Calculated properties

Calculations on interstitial O2 in amorphous In-Ga-O (In:Ga = 1:5) with DD-PBE0 (remark: a learned potential made the glass; not checked against measurements; only 4 of 8 sites gave a value; it may sooner change its charge at most sites; a lower hop is often missed; one hop doesn't show how mobile it is; the sites that gave a value needn't be typical) yield a σ of the lowest single-hop migration energy Em of O2 over void-adjacent sites (q = 0) of 0.79 eV. With DD-PBE0, we obtain for an intact N2 molecule in the interstitial space of amorphous In–Ga–Zn oxide (In/Ga/Zn = 2/2/1) (remark: a learned potential made the glass; not checked against measurements; a lower hop is often missed; one hop doesn't show how mobile it is; the sites that gave a value needn't be typical) a σ of the lowest single-hop migration energy Em of N2 over void-adjacent sites (q = 0) of 0.54 eV. Calculations on interstitial molecular N2 in amorphous InGaZnO4 quenched at 3 K/ps with HSE06 (remark: a learned potential made the glass; not checked against measurements; a lower hop is often missed; one hop doesn't show how mobile it is) yield a σ of the lowest single-hop migration energy Em of N2 over void-adjacent sites (q = 0) of 0.69 eV. Calculations on an interstitial N2 molecule in amorphous In-Ga-Zn oxide (In:Ga:Zn = 3:2:1) with r²SCAN (remark: a learned potential made the glass; not checked against measurements; a lower hop is often missed; one hop doesn't show how mobile it is) yield a σ of the lowest single-hop migration energy Em of N2 over void-adjacent sites (q = 0) of 0.79 eV. With DD-PBE0, we obtain for an intact O2 molecule in the interstitial space of amorphous In–Ga–Zn oxide (In/Ga/Zn = 2/1/1) (remark: a learned potential made the glass; not checked against measurements; only 4 of 8 sites gave a value; it may sooner change its charge at most sites; a lower hop is often missed; one hop doesn't show how mobile it is; the sites that gave a value needn't be typical) a σ of the lowest single-hop migration energy Em of O2 over void-adjacent sites (q = 0) of 0.96 eV.